With HSE06@PBE, we obtain for ZnPtO2 (P4/nmm) a computed band gap of 2.15 eV.
With HSE06@PBE, we obtain for ordered Ba0.5Sr0.5FCl (Imma) a computed band gap of 7.09 eV.